First-principles data

compound & symmetry & theory & calculated band-gap energy [eV] \\
\hline
Ga$_{7}$Se$_{10}$ & C2 & HSE06 & 1.9 \\